zirconium(IV) carbide (ZrC) [Fm-3m, cubic], Bi diffusing by the vacancy mechanism, substituting for C, as a complex with a vacant C site by r²SCAN (remark: not checked against measurements; activation energies built on it missed their lab check) => 3D migration barrier 3.65 eV, highest saddle-point energy for solute jumps, relative to the most stable solute–vacancy pair 2.77 eV
hydroxylated monoclinic HfO2(-111), with 2.3 terminal OH and 2.3 bridging OH per nm², band of the torsion of OH bonded to Hf (mixed with the Hf-O stretch of OH bonded to Hf; one mode per cell) at the reacting site before the step O-H* + GaEt3 → O-GaEt2* + C2H6, 1.3 nm² cell by GGA-PBEsol (remark: not checked against measurements) => infrared band strength per cell for out-of-plane polarisation 39 km/mol
non-crystalline Ta2O5 carrying 4.7 OH per nm² of surface, Ti atom (in C4H12N2Ti; bonded to 2 N, and to 3 O of the surface) of the adsorbed product of the step O-H* + O-Ti(NMe2)3* → (O)2Ti(NMe2)2* + HNMe2 (earlier: Ti(NMe2)4 binds at O-H and loses NMe2 as HNMe2), coverage = 0.79/nm2 by PBEsol ΔSCF on r²SCAN+rVV10 geometries (remark: its lab check passed, but had no case like this; one small patch, and a learned potential made the glass; the surface is metastable, as it has a lower form; its calibration, in a metal, may not carry over; the product may have lower forms; less sure for a transition metal in a compound) => Ti 2p3/2 binding energy (referenced to the vacuum level of the adsorbate-free surface, calibrated to one measured line) 460.64 eV
wolfram (W) [Im-3m, cubic], randomly placed S atoms on W sites, concentration of 6.0 per 100 host sites by r²SCAN on PBEsol geometries (remark: not fully relaxed) => approximate W share of the projected DOS at the Fermi level 98 %, approximate S share of the projected DOS at the Fermi level 2 %
near-interface C dangling bond (C_3 back-bonds) at SiO2/diamond(111), 0.7 Å into the diamond from interface 2, total charge 0, reaction: C• + H2 → C-H + H by HISS (remark: one path at one site in one model; not checked against measurements) => EIS − E(DB⁰) − E(H2, gas) 0.15 eV, TS energy referenced to the separated reactants, neutral dangling bond and gas-phase H2 0.70 eV, final-state energy on the reaction path, measured from the unreacted neutral dangling bond and isolated H2 0.07 eV, ΔE_rxn (separated reactants → separated products) -0.03 eV
a bilayer of GaSe-type Ga2SSe (Se-Ga-Ga-S from the bottom) on GaSe in AbbA AbbA stacking, sites lettered from the bottom, anions in capitals, strained to a common lattice by HSE06-D3(BJ) on r²SCAN+rVV10 geometries (remark: not checked against measurements) => potential step ΔV (upper minus lower vacuum) -215.4 mV
layer-ordered wurtzite AlN with Y on 8.33% of cation sites, filling one basal plane after the next adjacent one, Al44Y4N48 cell relaxed to zero stress, P reversal in 48 f.u., lowest-energy path obtained with no constraints imposed by HSE06 on r²SCAN+rVV10 geometries => calculated band-gap energy (at the transition state) 4.1 eV
gallium mononitride (GaN), Mo interstitial, charge +1, spin 1/2, about C3v symmetry, nucleus: Mo with 6 N at 2.25 to 2.36 Å and 6 Ga at 2.30 to 2.69 Å, part of the defect and with the most spin by r²SCAN on HSE06 geometries (remark: not checked against measurements) => molybdenum-95 NQCC -3.75 MHz
gaseous GeMe(NH2)3, name: triamino(methyl)germane by binary-encounter-Bethe (BEB) theory on G0W0 levels//ωB97X-D3(BJ) (remark: this method missed its lab check) => maximum total ionisation cross section by electron impact 15.2 Å²
amorphous phase of In-Ga-Zn-O with 2:3:1 cation stoichiometry, In atom (neighbours O at 2.00, 2.04, 2.08 and 2.12 Å; nearest metal Zn at 2.93 Å; 2.39 Å from the defect) at an O vacancy (charge +2; the missing O was bonded to 3 In and 1 Ga; nearest metals In at 2.4 Å, In at 2.4 Å, In at 2.5 Å, Ga at 2.6 Å and Ga at 2.6 Å) by r²SCAN (remark: not checked against measurements; a learned potential made the glass; includes a lasting rearrangement of the glass; without the cell's charged background, about 0.2 eV higher per unit of positive charge; with the core hole its sign may differ) => initial-state indium 1s core-electron binding energy minus its mean value in the film without defects 0.30 eV, defect-induced initial-state shift in the In 1s binding energy of the same atom 0.60 eV
hydroxylated α-cristobalite SiO2(101) (single silanols, 4.9 OH/nm²), reaction Zr-O-H* + GaMe3 → Zr-O-GaMe2* + CH4 (next cycle's ligand exchange; following O-H* + ZrCl4 → O-ZrCl3* + HCl and then O-ZrCl3* + H2O → O-ZrCl2(OH)* + HCl and then O-ZrCl2(OH)* + H2O → O-ZrCl(OH)2* + HCl and then O-ZrCl(OH)2* + H2O → O-Zr(OH)3* + HCl; the grafted Zr is bonded to one O and one OH of the surface), calculated in a cell of 1.63 square nanometers by HSE06-D3(BJ)//r²SCAN+rVV10 => E_LUMO of the reacted slab vs. vacuum (any gas-phase product removed) -1.39 eV
bare, distorted (100) surface of cubic TaN, N atom (bonded to 2 C and Ta, and to Ta of the surface; N-C 1.47 Å, N-Ta 2.49 Å, N-surface Ta 2.23 Å) of intact adsorbed Ta(NMe2)5, coverage = 0.65/nm2 by PBEsol ΔSCF on r²SCAN+rVV10 geometries (remark: not checked against measurements; the thin slab distorts; the surface is metastable, as it has a lower form; partly dissociated, with a bond stretched by over 18%; the slab is probably too thin, so it may be 0.4 eV off) => core-level N 1s binding-energy shift (relative to N bonded to 2 C and Ta in gaseous Ta(NMe2)5, a mean over 5 such atoms, after adding the adsorbate-free surface's work function) -0.64 eV
parallel-stacked bilayer GaS in the AbbA BccB configuration, 8 GPa pressure applied perpendicular to the layers, first letter is the lowest site, anion sites in capitals by rev-vdW-DF2 (remark: not checked against measurements) => VBM relative to the vacuum level above -5.744 eV, CBM energy referenced to the top-surface vacuum level -4.129 eV
Ir(111) slab with a p(2×2) array of O adatoms in threefold fcc positions (¼ monolayer), N atom (bonded to 2 C and Si, and to Ir of the surface) of intact adsorbed SiH3(NMe2), coverage = 0.98/nm2 by PBEsol ΔSCF on r²SCAN+rVV10 geometries (remark: its lab check passed, but had no case like this; at best metastable, as a reacted form is lower) => EB(N 1s) (EF = 0, calibrated to one experimental line) 399.26 eV
amorphous ternary oxide containing gallium and zinc in a mole ratio of 2 to 1, Zn atom (with a share of the trapped electrons; neighbours O at 1.94, 2.12 and 2.13 Å; nearest metal Ga at 2.39 Å; 4.01 Å from the defect) at interstitial H (charge -1; as a hydroxyl; nearest metals Ga at 2.5 Å, Zn at 2.5 Å, Ga at 2.5 Å, Ga at 2.7 Å and Ga at 2.8 Å) by r²SCAN (remark: a learned potential made the glass; metals trap two of the electrons) => change in s-orbital occupation in the atomic sphere relative to the same atom in the defect-free structure 0.11
bare Cu(110) surface, band of the symmetric Si-C stretch of CH3 bonded to Si (one mode per cell) at the reacting site after the step SiMe3(NMe2) → SiMe3* + NMe2*, cell covering 1.1 square nanometres by r²SCAN+rVV10 (remark: such values missed their lab check in r2SCAN+rVV10; the product may have lower forms) => harmonic frequency ω 611 cm⁻¹, harmonic vibrational frequency upon H-to-D isotopic substitution 552 cm⁻¹